Simulation summary

monoclinic CaSi2O5, temperature: 600
functional: DFT (r2SCAN)
r2SCAN Boltzmann-transport lattice thermal conductivity κ_l along the best-conducting direction at 600 K: 6.73 W/(m·K)
κ_L (avg., isotopically pure, 600 K, r2SCAN-BTE): 5.74 W/(m·K)
r2SCAN BTE 4ph share of heat-carrying phonon scattering at T = 600 K: 8.0 %
phonon mean free path at 50% cumulative lattice thermal conductivity at 600 K (BTE, r2SCAN): 10.9 nm
aa component of the lattice thermal conductivity tensor at 600 K (BTE with r2SCAN force constants): 6.24 W/(m·K)
κ_L along b at 600 K (r2SCAN, phonon BTE): 5.39 W/(m·K)

AlSb (space group F-43m), temperature: 600
functional: r2SCAN+rVV10
r2SCAN Boltzmann-transport lattice thermal conductivity κ_l along the best-conducting direction at 600 K: 22.90 W/(m·K)
κ_L (avg., isotopically pure, 600 K, r2SCAN-BTE): 23.24 W/(m·K)
r2SCAN BTE 4ph share of heat-carrying phonon scattering at T = 600 K: 32.8 %
phonon mean free path at 50% cumulative lattice thermal conductivity at 600 K (BTE, r2SCAN): 138.6 nm
aa component of the lattice thermal conductivity tensor at 600 K (BTE with r2SCAN force constants): 22.90 W/(m·K)
κ_L along b at 600 K (r2SCAN, phonon BTE): 22.90 W/(m·K)

AcTaO4 (space group I4_1/a), temperature: 600
functional: DFT (r2SCAN)
r2SCAN Boltzmann-transport lattice thermal conductivity κ_l along the best-conducting direction at 600 K: 1.81 W/(m·K)
κ_L (avg., isotopically pure, 600 K, r2SCAN-BTE): 1.76 W/(m·K)
r2SCAN BTE 4ph share of heat-carrying phonon scattering at T = 600 K: 7.0 %
phonon mean free path at 50% cumulative lattice thermal conductivity at 600 K (BTE, r2SCAN): 5.3 nm
aa component of the lattice thermal conductivity tensor at 600 K (BTE with r2SCAN force constants): 1.81 W/(m·K)
κ_L along b at 600 K (r2SCAN, phonon BTE): 1.81 W/(m·K)